Calculated properties

[rev-vdW-DF2] hydroxylated α-cristobalite SiO2(101) (single silanols, 4.9 OH/nm²), band of the Si-O stretch of O bonded to Hf and Si (mixed with the Hf-O stretch of O bonded to Hf and Si; one mode per cell) at the reacting site before the step O-HfBr3* + H2S → O-HfBr2(SH)* + HBr (earlier: HfBr4 binds at O-H and loses Br as HBr), 1.6 nm² cell: mean length of the bonds involved in the stretch = 1.632 Å